When 3C-Ag is calculated with DFT-LDA, the mean Fermi speed is 14.29 10⁵ m/s.
We ran DFT (r2SCAN) on a (10-10)-oriented surface of HfNb<sub>2</sub>Zr<sub>3</sub>C<sub>3</sub>N<sub>3</sub> (P31m, No. 157) (9.5 Å thick) and found that its mean density of states in a window of roughly ±0.2 eV centred on E<sub>F</sub> is 0.419 states/eV per atom.
When Ti<sub>3</sub>CoPd<sub>2</sub>Ge<sub>3</sub> (Amm2, No. 38) is calculated with DFT (r2SCAN) (remark: doubtful: it includes the strain energy of another functional's geometry), the formation energy from the elements is -0.64 eV/atom.
When TiHfSe<sub>4</sub> (P-3m1, No. 164) is calculated with r²SCAN+rVV10, the mean density of states in a window of roughly ±0.4 eV centred on E<sub>F</sub> is 0.169 states/eV per atom.
We ran DFT (r2SCAN) on Ta<sub>3</sub>Ge<sub>5</sub>Si (C2, No. 5) (remark: doubtful: it includes the strain energy of another functional's geometry) and found that its formation energy from the elements is -0.22 eV/atom.
When InSnO<sub>3</sub>Br (Pmmm, No. 47) is calculated with r²SCAN+D3(BJ), the mean density of states in a window of roughly ±0.4 eV centred on E<sub>F</sub> is 0.065 states/eV per atom.
We ran HSE06@PBE on a (11-20)-oriented surface of LaYO<sub>3</sub> (P3m1, No. 156) (3.8 Å thick) and found that its VBM depth below vacuum is 5.53 eV.
We ran PBE+D3 on a (11-20)-oriented surface of MgGeN<sub>2</sub> (P3m1, No. 156) (9.6 Å thick) (remark: doubtful: it includes the strain energy of another functional's geometry) and found that its surface formation energy is 1.41 J/m².